amorphous SiO₂ surface at a coverage of 4.1 Si-CH₃ groups per nm², Si atom (in a molecule with no bond to the surface; bonded to 2 H and 2 N) of intact adsorbed SiH2(NEt2)2, coverage 0.69 per nm² / r²SCAN+rVV10 (remark: one small patch, and a learned potential made the glass) / bond length d(Si-H): 1.49 Å / length of the shortest silicon–nitrogen bond: 1.71 Å / largest bond length d(Si–N): 1.72 Å / height relative to the topmost heavy atom of the surface before adsorption: 2.0 Å
[Ce(HO₂)(H₂O)₇]3+ + HO₂- = [Ce(HO₂)₂(H₂O)₅]2+ + 2 H₂O (aqueous), ligand, in any protonation state: peroxide / ωB97M-V/C-PCM//B3LYP-D4 with no outer waters (remark: the same calculation in ωB97M-V/SMD missed its lab check) / log10 K_assoc at T = 25 °C: 31.2
monoclinic HfO2 (P21/c), vacancy of Hf, net spin 0 μB at charge -2 and 1 μB at charge -3, in a metastable form at charge -3 / DFT (r2SCAN) (remark: one charge is never the lowest (negative U)) / configuration coordinate displacement ΔQ for the -2/-3 transition: 7.66 amu^½ Å / largest single-atom relaxation between charge states -2 and -3: 1.13 Å
a-In–Ga–Zn–O with cation ratio In:Ga:Zn = 5:1:6, In atom (bonded to 5 O; to 4 O without the defect; 3.44 Å from the defect) at interstitial H (charge -1; as H on metal; nearest metals Zn at 1.7 Å, Zn at 1.7 Å, Ga at 2.8 Å, Zn at 3.0 Å and In at 3.1 Å) / HSE06 on r²SCAN geometries (remark: such values missed their lab check, which had only other elements; a learned potential made the glass; usually not the lowest form at this charge) / QCC C_Q for In-115: 278 MHz